Calculated properties

Formula	Case	Functional	Remark	Calculated average minority-spin C p-level energy in the gap above the valence-band edge [eV]	Calculated onset of the minority-spin C p-derived gap state above the VBM [eV]	Calculated maximum energy of the minority-spin C p-derived gap states above the VBM [eV]	Electron filling of the spin-minority C p-derived gap level [%]	C-projected weight of the minority-spin C p level within the bandgap [%]
AlN (space group P63mc) doped with 1.3×10²¹ cm⁻³ C (2.78% of the Al sublattice)	periodic charge-neutral dopants, lattice of the undoped crystal from r2SCAN, site point group m, no spin-orbit coupling	LAK on r2SCAN geometries	not checked against measurements	5.16	5.01	5.23	0.0	47